{"formula": "180° ferroelectric domain wall parallel to (010) in the polar orthorhombic (Pca2_1) phase of HfO2", "case": "with the tetragonal pattern reversed and the polar layers in register, which is locally Pbca, strained across the polar axis by -1.5% along a and 0% along b", "xc": "r2SCAN+rVV10", "mean bond length of Hf (inside a domain) [Å]": 2.136, "mean bond length of Hf (at the wall) [Å]": 2.134, "mean bond length of Hf (at the moving wall's transition state) [Å]": 2.124}